{"compound": "adsorbate-free Mo(110) surface", "system": "ordered monolayer of the amine C6H7N (R-NH2 → RNH2*, R = phenyl), 3.58 molecules per nm², 1 per cell", "method": "r2SCAN+rVV10 on rev-vdW-DF2 geometries", "remark": "not checked against measurements", "reaction energy per molecule (from the uncoated surface and the gas, negative if favourable) [eV]": -1.65, "work function of the uncoated surface [eV]": 4.76}